First-principles data

Compound & Space group & System & Method & Remark & Result \\
\hline
MoVPt$_{2}$Se$_{8}$ & P2 & - & r²SCAN+rVV10 & doubtful & net magnetic moment μ 0.08 μB per atom \\
Pb$_{4}$SnSSe$_{4}$ (010) surface & C2/m & 6.4 Å film & MACE-MPA-0 (machine-learned potential) & - & E$_{surf}$ 0.40 J m-2 \\
Cs$_{2}$SiH$_{6}$ (11$\bar{2}$0) surface & P$\bar{3}$m1 & 8.6 Å film & HSE06 & - & separation of the film's two opposite outermost atomic planes 7.934 Å; minimum interatomic distance 1.555 Å \\
Li$_{2}$SrAg$_{2}$P$_{2}$ & R$\bar{3}$m & - & PBEsol & without LO-TO splitting & highest Γ-point phonon frequency 384 cm^-1 \\
SrIn$_{2}$SnO$_{6}$ & - & (11$\bar{2}$0)-oriented film, about 11 Å thick (on the ordered crystal's own axes), with Se for the outermost O & HSEsol & - & calculated E$_{g}$^dir 2.540 eV \\
Ni4Cu3Al & Pmm2 & - & LDA & - & density of states N(E) averaged over approximately E$_{F}$ ± 0.4 eV 0.795 states/eV per atom \\
Ba$_{3}$Sc$_{2}$NbO$_{9}$ & P$\bar{3}$m1 & neutral v$_{Sc}$, 30-atom cell & r²SCAN+SOC & - & density of states N(E) averaged over approximately E$_{F}$ ± 0.4 eV 0.867 states/eV per atom \\
Ca$_{2}$Cr$_{3}$O$_{8}$ & C2/m & - & HSE06 & doubtful & calculated E$_{g}$ 1.50 eV \\